Simulation summary

According to r2SCAN+rVV10 with HSE06 band edges, a cubic LiCl(100)/tetragonal CdZnTe2(100) [zincblende (110)] stack has a valence offset (film less substrate) of -2.51 eV and a conduction offset (film less substrate) of 3.86 eV.
At the r2SCAN+rVV10 with HSE06 band edges level, I41/amd HfSiO4(101) on P-3m1 ZrSe2(0001), fit 2 shows a valence offset (film less substrate) of -0.868 eV and a conduction offset (film less substrate) of 5.58 eV.
According to HSE06 + SOC, the SiGe (Ge content 84.375%)/Ge heterojunction on a (110) Si0.4375Ge0.5625 substrate has an electron barrier from the first layer into the second of -0.0577 eV, a hole barrier from the first layer into the second of -0.163 eV, a theoretical first layer's gap of 0.799 eV and a theoretical second layer's gap of 0.578 eV.
At the r2SCAN+rVV10 level, B1 MgO(100)/cubic Mg2Ge(110) shows a work of separation of 0.505 J/m², a shortest distance across of 2.08 Å and an interface dipole of -1.34 eV.